r2SCAN on HSE06 geometries gives a Ge_Si-O_C pair in 4H-SiC (4H polytype, charge +1, spin 1/2, on the hexagonal site of C and the quasi-cubic site of Si, about Cs symmetry, nucleus: C with 3 Si at 1.87 to 1.88 Å and 1 Ge at 1.93 Å, 1.93 Å from the atom with the most spin, mean of 2 alike) a site spin magnetisation (Voronoi-cell integration) of 0.040 electrons.

DD-PBE0 on HSE06 geometries predicts that Mg on Hf's site next to interstitial Li in monoclinic HfO2 (P21/c) (charge 0, spin 1/2, about C1 symmetry, nucleus: Hf with 7 O at 2.03 to 2.23 Å, 2.18 Å from the atom with the most spin) (remark: this charge is never the stable one) has a site spin magnetisation (Voronoi-cell integration) of -0.011 electrons.